Calculated properties

When HfBr2I2 (Cmmm) (keeping the PtBr2I2 lattice) is calculated with HSE06+D3(BJ), the calculated bandgap energy is 1.66 eV.

When CoNi2In (I-4m2) is calculated with PBEsol+DMFT, the calculated bandgap energy is 0.00 eV.

When Li2MgGe (F-43m) (keeping the Li2MgSi lattice) is calculated with revTPSS (remark: doubtful: the gap is so narrow that the bands may be crossed or inverted), the calculated bandgap energy is 0.03 eV.

When BaSr3Pd (I4mm) is calculated with OFR2, the calculated bandgap energy is 0.00 eV.